Calculated properties

Within harmonic transition-state theory on rev-vdW-DF2, decomposition of adsorbed Mo(C6H6)(CO) to adsorbed Mo(CO) and adsorbed C6H6 on the Mo(110) surface (remark: this method missed its lab check on barriers; close to its periodic image, so may depend on the cell's size) is found to have a log10 of the forward rate constant in s⁻¹ (200 °C) of 5.1, a log10 of the forward rate constant in s⁻¹ (300 °C) of 6.5, a log10 of the forward rate constant in s⁻¹ (400 °C) of 7.5 and a log10 of the backward rate constant in s⁻¹ (300 °C, per site at unit coverages) of 10.0. the reaction CCHCH2CO* → CCHCHCO* + H* on Ru(0001) was studied in harmonic transition-state theory on optB88-vdW//rev-vdW-DF2 (remark: the same calculation in rev-vdW-DF2 missed its lab check on barriers), where its log10 of the forward rate constant in s⁻¹ (200 °C) equals 9.8, its log10 of the forward rate constant in s⁻¹ (300 °C) equals 10.3, its log10 of the forward rate constant in s⁻¹ (400 °C) equals 10.7 and its log10 of the backward rate constant in s⁻¹ (300 °C, per site at unit coverages) equals 6.5. the reaction SiO* → O* + Si* on Mo/Si-terminated tetragonal MoSi2(110) was studied in harmonic transition-state theory on r²SCAN+rVV10//rev-vdW-DF2 (remark: the same calculation in rev-vdW-DF2 missed its lab check on barriers), where its log10 of the forward rate constant in s⁻¹ (200 °C) equals 9.9, its log10 of the forward rate constant in s⁻¹ (300 °C) equals 10.4, its log10 of the forward rate constant in s⁻¹ (400 °C) equals 10.7, its log10 of the backward rate constant in s⁻¹ (300 °C, per site at unit coverages) equals 5.0 and its log10 of the reaction probability per collision from the gas (300 °C) equals 0.0. CCHCHCHCC* → CHCHCHC* + C2* on Al-terminated Al3Ti(110) was studied in harmonic transition-state theory on r²SCAN+rVV10//rev-vdW-DF2 (remark: the same calculation in rev-vdW-DF2 missed its lab check on barriers; the barrier may be too low, as DFT didn't follow the whole path), where its log10 of the forward rate constant in s⁻¹ (200 °C) equals 2.8, its log10 of the forward rate constant in s⁻¹ (300 °C) equals 4.6, its log10 of the forward rate constant in s⁻¹ (400 °C) equals 6.0 and its log10 of the backward rate constant in s⁻¹ (300 °C, per site at unit coverages) equals 3.5. Within harmonic transition-state theory on RPBE//rev-vdW-DF2, the reaction SiH3SiH2SiH2* → SiH2SiH2* + SiH3* on Si-terminated PtSi(011) (axes b < a < c) is found to have a log10 of the forward rate constant in s⁻¹ (200 °C) of 4.8, a log10 of the forward rate constant in s⁻¹ (300 °C) of 6.1, a log10 of the forward rate constant in s⁻¹ (400 °C) of 7.0 and a log10 of the backward rate constant in s⁻¹ (300 °C, per site at unit coverages) of -5.2. Within harmonic transition-state theory on optB88-vdW//rev-vdW-DF2, decomposition of adsorbed CCHNC to adsorbed CHC and adsorbed CN on the Ni(111) surface (remark: the same calculation in rev-vdW-DF2 missed its lab check on barriers) is found to have a log10 of the forward rate constant in s⁻¹ (200 °C) of 2.6, a log10 of the forward rate constant in s⁻¹ (300 °C) of 4.5, a log10 of the forward rate constant in s⁻¹ (400 °C) of 5.9 and a log10 of the backward rate constant in s⁻¹ (300 °C, per site at unit coverages) of 3.6. the reaction CH3CCH* → CH3CC* + H* on Al/Ni-terminated NiAl(110) was studied in harmonic transition-state theory on RPBE//rev-vdW-DF2, where its log10 of the forward rate constant in s⁻¹ (200 °C) equals 0.8, its log10 of the forward rate constant in s⁻¹ (300 °C) equals 3.1, its log10 of the forward rate constant in s⁻¹ (400 °C) equals 4.8, its log10 of the backward rate constant in s⁻¹ (300 °C, per site at unit coverages) equals 6.2 and its log10 of the reaction probability per collision from the gas (300 °C) equals -4.7. Within harmonic transition-state theory on RPBE//rev-vdW-DF2, *SiF2I2 → *SiF2I + *I on Mo3Si(110) (Si-terminated) (remark: the barrier may be too low, as DFT didn't follow the whole path) is found to have a log10 of the forward rate constant in s⁻¹ (200 °C) of 12.2, a log10 of the forward rate constant in s⁻¹ (300 °C) of 12.2, a log10 of the forward rate constant in s⁻¹ (400 °C) of 12.2, a log10 of the backward rate constant in s⁻¹ (300 °C, per site at unit coverages) of 5.8 and a log10 of the reaction probability per collision from the gas (300 °C) of -0.8.